formula  symmetry  case  functional  remark  result
a regular Si-Si bond with added Cl near the interface of nitrided SiO2 on Si(001)  -  1.2 Å into the Si from interface 1  HSE06 hybrid DFT  one site in one model; the defect moves or rebonds away from this site; not checked against measurements  binding energy (positive if bound) relative to a free Cl atom (charge 0 before and after) 1.24 eV
Al-terminated NiAl(100) with one Ni atom 4.3 Å below the surface replaced by Zr  -  -  r²SCAN+rVV10 on rescaled rev-vdW-DF2 geometries  the same calculation in rev-vdW-DF2 missed its lab check on pure metals; the clean slab may be magnetic  substitution energy (Zr taken from solid Zr, Ni returned to ferromagnetic solid Ni) 3.11 eV
free-standing (100) slab of nonpolar orthorhombic (Pbcn) ZrO2 with 6 cation layers  -  orientation given for a 5.0 × 5.6 × 5.2 Å bulk cell, each surface carrying 1 adsorbed HF per 29 Å²  HSE06 on r²SCAN+rVV10 geometries  not checked against measurements; the Pbcn crystal isn't quite a minimum; sensitive to the arrangement of H; the k-mesh can miss a band edge  ionisation energy (mean of both faces) 8.89 eV; electron affinity (mean of both faces) 3.31 eV; calculated band gap (counting any surface states) 5.58 eV
(Si2O)≡Si• + F near the interface of Hf0.5Zr0.5O2/SiO2 on Si(001)  -  0.5 Å deep in Si, interface 4, bottom Si(001)/SiO2 interface  HSE06 hybrid DFT  one site in one model; the site was built around H, so may be tight; a lower structure may be missing; not checked against measurements  passivation reaction energy (negative if exothermic) exchanging atoms with F2 molecules (Fermi level at mid-gap of Si) -5.45 eV; passivation reaction energy (negative if exothermic) from HF, releasing 1/2 H2 (Fermi level at mid-gap of Si) -2.54 eV
SiC  P63mc  interstitial N at the Si core of the basal 30° Shockley partial, 4H polytype, Burgers vector 1/3⟨1-100⟩, line along ⟨11-20⟩, glide plane (0001), core structure: glide set, with its core atoms paired along the line, one defect per 12.3 Å of line  HSE06 on r²SCAN geometries  not checked against measurements  most stable charge state (at the core, Fermi level at mid-gap) 1 e; most stable charge state (in the bulk, Fermi level at mid-gap) 0.00 e; transition level above the bulk valence band (+1/-1, at the core) 1.90 eV; transition level above the bulk valence band (+3/+1, in the bulk) 0.67 eV; transition level above the bulk valence band (+1/0, in the bulk) 0.96 eV; transition level above the bulk valence band (0/-1, in the bulk) 1.99 eV
amorphous multicomponent oxide with In, Ga and Zn cations in a mole ratio of 1:2:1  -  O atom (bonded to 2 In and 1 Ga; 3.01 Å from the defect) at an O vacancy holding one H (charge +1; as H on metal; the missing O was bonded to 2 In and 1 Ga; nearest metals Ga at 1.9 Å, In at 2.3 Å, In at 2.3 Å, Zn at 3.0 Å and In at 3.7 Å)  r2SCAN meta-GGA  such values missed their lab check; a learned potential made the glass  quadrupole coupling C_Q of ¹⁷O 6.43 MHz; field-gradient asymmetry η 0.37
Zn-doped 3C-SiC (F-43m) with 6.25% of the Si sites substituted (3.0×10²¹ cm⁻³)  -  regularly spaced neutral dopants, constrained to the pristine r2SCAN cell, no SO coupling  LAK on r²SCAN geometries  not checked against measurements; its carriers are neither clearly free nor bound; the valence band edge is ill-defined  calculated mean energy of the lowest minority-spin impurity band in the gap (above the valence band edge) 0.14 eV; calculated bottom of the lowest minority-spin impurity band in the gap (above the valence band edge) -0.03 eV; calculated top of the lowest minority-spin impurity band in the gap (above the valence band edge) 0.76 eV; filling of the lowest minority-spin impurity band in the gap 87 %; share on Zn of the lowest minority-spin impurity band in the gap 21 %; share on Zn's neighbors of the lowest minority-spin impurity band in the gap 44 %
amorphous SiO2 with 4.1 OH per nm²  -  band of the bend of CH bonded to two C and Ru (mixed with the C-C stretch of CH bonded to two C and Ru; the 2nd highest in wavenumber of 3 such; 3 modes per cell) at the reacting site before the step O-H* + O-Ru(EtCp)* → (O)2Ru* + EtCpH (earlier: Ru(EtCp)(dmpd) binds at O-H and loses dmpd as Hdmpd; dmpd = 2,4-dimethylpentadienyl), 1.5 nm² cell  rev-vdW-DF2  such values missed their lab check in r2SCAN+rVV10; one small patch, and a learned potential made the glass  harmonic wavenumber (intensity-weighted mean) 1024 cm-1
elementary step CH3OH* → CH3* + OH* over Rh(211) in the presence of 9.4 preadsorbed CO species per nm²  -  1.07 nm² of surface per periodic cell  r²SCAN+rVV10//rev-vdW-DF2  not checked against measurements; the layer rearranges into a higher form than its reference, and a lower one may exist; the slab's lower magnetic state isn't used  reaction energy (each species adsorbed separately) 0.27 eV
In2O3 with an amorphous structure  -  O atom (bonded to 3 In; 3.12 Å from the defect) at interstitial H (charge +1; as a hydroxyl; nearest metals In at 2.5 Å, In at 2.6 Å, In at 2.6 Å, In at 3.0 Å and In at 3.4 Å)  HSE06 on r²SCAN geometries  such values missed their lab check; a learned potential made the glass  quadrupole coupling C_Q of ¹⁷O -5.58 MHz
α-Al2O3  -  nearest-neighbor Cl_O–Zr_Al pair, ground-state configuration in each charge state  DD-r²SCAN  the pair may not be bound; not checked against measurements  lowest principal value of the elastic dipole (positive if it expands the crystal) (charge +2, Fermi level at the valence band top) 26.9 eV; middle principal value of the elastic dipole (positive if it expands the crystal) (charge +2, Fermi level at the valence band top) 35.7 eV; highest principal value of the elastic dipole (positive if it expands the crystal) (charge +2, Fermi level at the valence band top) 45.4 eV
a 2-atom Al cluster on β-Si3N4(10-10) with 4.5 NH2 and 4.5 NH per nm²  -  unreacted with the surface  HSE06+D3(BJ)//r²SCAN+rVV10  the same calculation in r2SCAN+rVV10 missed its lab check; may include a change of the surface itself; an atom lies within the surface  energy of the heaped or upright form less the flat-lying form 0.26 eV
an O vacancy with added 2 H near the interface of amorphous Al2O3 on β-Ga2O3(-201)  -  0.7 Å into the amorphous Al2O3 from interface 2  r2SCAN meta-GGA  one site in one model; a metastable level in HSE06; the passivant doesn't stay bonded at the defect; its depth differs with its charge; the same calculation in HSE06 missed its lab check  transition level above valence band of β-Ga2O3 (+4/+3) 2.65 eV; transition level above valence band of β-Ga2O3 (+3/+2) 1.49 eV
amorphous GaF3 model  -  reaction Ga* + F* + Zn(C2H5)2(g) → Ga(C2H5)* + ZnF(C2H5)(g) at a top Ga atom (originally bonded to 5 F), simulation cell with a 1.39 nm² cross-section parallel to the surface  rev-vdW-DF2//r²SCAN+rVV10  not checked against measurements; one site of one small amorphous model  reaction energy of the ligand's uptake -1.08 eV
monoclinic HfO2  P21/c, no. 14  Nb_Hf center, charge 0, spin 1/2, about C1 symmetry, nucleus: Hf with 7 O at 2.04 to 2.24 Å, 3.41 Å from the atom with the most spin  DD-PBE0 on HSE06 geometries  hardly checked against measurements for such a metal; the isotropic part lacks core polarization  isotropic ¹⁷⁷Hf hyperfine coupling a 21.1 MHz; axial ¹⁷⁷Hf hyperfine coupling b (A∥ = a + 2b) 0.48 MHz
amorphous gallium-zinc oxide (1:1 Ga:Zn)  -  O atom (neighbours Ga at 1.77 Å (which has 4 O), Zn at 1.97 Å (3 O), Zn at 2.01 Å (5 O); 2.84 Å from the defect) at interstitial H (charge -1; as H on metal; nearest metals Zn at 1.7 Å, Zn at 1.7 Å, Zn at 3.2 Å, Ga at 3.3 Å and Ga at 3.3 Å)  r2SCAN meta-GGA  not checked against measurements; a learned potential made the glass; usually not the lowest form at this charge; without the cell's charged background, about 0.2 eV higher per unit of positive charge; with the core hole its sign may differ  initial-state O 1s binding-energy shift (relative to its element's mean in the defect-free film) -1.31 eV; initial-state O 1s binding-energy shift (relative to the same atom without the defect) -0.96 eV
AlN  -  P_Al center, μ_tot(q = +1) = 1 μB, μ_tot(q = 0) = 0 μB, q = 0 in a metastable atomic configuration  HSE06 + one-dimensional multiphonon theory  one charge is never the lowest (negative U); the carrier changes its orbital on the way; one vibration describes it poorly; from an extrapolated curve; such values missed their lab check badly, and real capture can be far faster  direct multiphonon capture cross-section at 300 K (electron capture at charge +1) 9.3e-14 cm²; direct multiphonon capture cross-section at 150 K (electron capture at charge +1) 2e-13 cm²; direct multiphonon capture cross-section at 450 K (electron capture at charge +1) 5.7e-14 cm²; direct multiphonon capture coefficient at 300 K (electron capture at charge +1) 2e-06 cm³/s; activation energy of the capture cross-section near 300 K (electron capture at charge +1) -0.03 eV
clean Ru(0001) surface  -  surface Ru atom (bonded to 9 Ru, and to 2 C of the adsorbate; 0.1 Å above the adsorbate-free surface's top heavy atom; one of 2 alike) beside intact adsorbed ZrCp(NMe2)3, at a coverage of 0.99/nm²  r²SCAN+rVV10  partly dissociated, with a bond stretched by over 18%  shortest bond length Ru-Ru 2.61 Å; longest bond length Ru-Ru 2.77 Å; shortest bond length Ru-C (to the adsorbate) 2.19 Å; longest bond length Ru-C (to the adsorbate) 2.21 Å
In:CdS in the wurtzite (P6₃mc) phase at [In] = 1.2×10²¹ cm⁻³ (6.25% of the Cd sites)  -  neutral impurity centers of point symmetry 3m, periodically repeated, lattice vectors from the r2SCAN+rVV10 pristine crystal  r2SCAN meta-GGA  not checked against measurements  mean nearest-neighbor distance of In 2.542 Å; shortest nearest-neighbor distance of In 2.540 Å; longest nearest-neighbor distance of In 2.546 Å; displacement of In from the lattice site 0.02 Å; mean nearest-neighbor distance of the replaced atom in the undoped host 2.534 Å
the gas-phase ligand exchange RhF6 + SiCl4 → RhClF5 + SiCl3F  -  -  PW6B95-D3(BJ)//ωB97X-D3(BJ)  not checked against measurements  transition-state enthalpy at 298 K (relative to the separated reactants, quartet path, step 2 of 2) -60.1 kJ/mol
the reaction CHC(C)CH(O)CC* → CHC(C)CHO* + C2* on Ir(100)  -  -  harmonic transition-state theory on rev-vdW-DF2  this method missed its lab check on barriers  log10 of the forward rate constant in s⁻¹ (200 °C) 8.9; log10 of the forward rate constant in s⁻¹ (300 °C) 9.7; log10 of the forward rate constant in s⁻¹ (400 °C) 10.2; log10 of the backward rate constant in s⁻¹ (300 °C, per site at unit coverages) 5.8
amorphous multicomponent oxide with In, Ga and Zn cations in a mole ratio of 1:3:6  -  O atom (bonded to 1 Ga and 3 Zn; 3.18 Å from the defect) at an O vacancy holding one H (charge -1; as H on metal; the missing O was bonded to 1 Ga and 3 Zn; nearest metals Zn at 1.9 Å, Zn at 2.0 Å, Ga at 2.1 Å, Zn at 2.7 Å and Ga at 2.8 Å)  LAK on r²SCAN geometries  such values missed their lab check; a learned potential made the glass; metals trap two of the electrons, and in HSE06 such forms are almost never as stable as charge +1; the sign means little, as η is near 1  quadrupole coupling C_Q of ¹⁷O 2.41 MHz
Al(N(CH3)2)3 adsorbed on Al-terminated D023-ZrAl3(110)  -  -  detailed balance with unit sticking on r²SCAN+rVV10//rev-vdW-DF2  the same calculation in rev-vdW-DF2 missed its lab check on binding energies  log10 of the desorption rate constant in s⁻¹ (200 °C) -12.2; log10 of the desorption rate constant in s⁻¹ (300 °C) -6.7; log10 of the desorption rate constant in s⁻¹ (400 °C) -2.8
gas-phase ion-pair formation e⁻ + Co(NH2)(cod) → Co(NH2)⁻ + cod⁺ + e⁻  -  cod: 1,5-cyclooctadiene  r²SCAN-D4//ωB97X-D3(BJ)  not checked against measurements  thermochemical threshold energy at 0 K 9.72 eV
(110) surface of silicon with every outermost atom terminated by a single hydrogen atom  -  etch step (*Si)(*SiH)2Si(NH2) + HCl(g) → (*Si)(*SiH)SiCl(NH2) + *SiH2 (HCl breaking the Si-Si chain bond), computational cell spanning 1.25 nm² in the surface plane  r²SCAN+rVV10  -  Si-Cl distance at the transition state (a bond that the reaction forms) 2.88 Å; Si-H distance at the transition state (a bond that the reaction forms) 1.61 Å; Cl-H distance at the transition state (a bond that the reaction breaks) 2.07 Å; Si-Si distance at the transition state (a bond that the reaction breaks) 2.85 Å; lower bound on the transition state's imaginary frequency 270 cm-1
BN  P63mc, no. 186  wurtzite phase  r2SCAN meta-GGA  -  lattice constant a 2.544 Å; lattice constant c 4.209 Å
an adlayer of atomic Cu on Al/Cu-terminated η2-CuAl(001) (axes b < c < a)  -  1.23 nm² cell  r²SCAN+rVV10//rev-vdW-DF2  not checked against measurements; lies above a mixture of thinner and denser layers in rev-vdW-DF2  mean formation energy per adsorbate (2.4 per nm², against Cu(s)) 0.27 eV; mean formation energy per adsorbate (4.1 per nm², against Cu(s)) 0.20 eV; mean formation energy per adsorbate (10.6 per nm², against Cu(s)) 0.15 eV; mean formation energy per adsorbate (12.2 per nm², against Cu(s)) 0.16 eV; mean formation energy per adsorbate (14.6 per nm², against Cu(s)) 0.16 eV; mean formation energy per adsorbate (16.2 per nm², against Cu(s)) 0.17 eV
TiN  Fm-3m, no. 225  bound C–vacancy pair, with the vacancy on the Ti site,, C with 1 N in its first shell, host N relaxed away from lattice positions, Ti vacancy formation included, chemical potentials from diamond and elemental Ti  r²SCAN+rVV10 on rescaled r²SCAN geometries  not checked against measurements  solution energy (without zero-point energy) 7.67 eV
cyclo[C(CH3)(Si)CHCHCHCH] on ZrSi2(021), Si-terminated, axes c < a < b  -  -  r²SCAN+rVV10//rev-vdW-DF2  the same calculation in rev-vdW-DF2 missed its lab check  formation energy (against CH4(g), SiH4(g) and H2(g)) 6.08 eV
(CH3)2NNH2 adsorbed on ethylbenzene-precovered Mo(110) (1.7 PhEt/nm²)  -  1.75 nm² cell, PhEt: ethylbenzene  rev-vdW-DF2  the search may have missed a lower arrangement of the layer  shortest bond from adsorbate N to surface Mo 2.29 Å; longest C-N bond length within the adsorbate 1.48 Å; N-N bond length within the adsorbate 1.47 Å
single Al adatom at an A-type step on Al(111) with Ta in every other edge site  -  -  transition-state theory on r²SCAN+rVV10  this method missed its lab check on barriers; a lower route may have been missed; a lower site may have been missed; the adatom is metastable, as it's lower once it enters or rearranges the surface; probably depends on the cell's size; the added element's arrangement is assumed  rate per path of descending the step by a hop (25 °C) 2.8e+09 s⁻¹; rate per path of descending the step by a hop (100 °C) 1.3e+10 s⁻¹; rate per path of descending the step by a hop (250 °C) 7.9e+10 s⁻¹; rate per path of descending the step by a hop (400 °C) 2.1e+11 s⁻¹
WC  P-6m2, no. 187  indium diffusion via vacancies, on the W sublattice, in a pair with one W vacancy  optB86b-vdW on r²SCAN geometries  the same calculation in r2SCAN missed its lab check  activation energy of diffusion at a fixed vacancy concentration 3.27 eV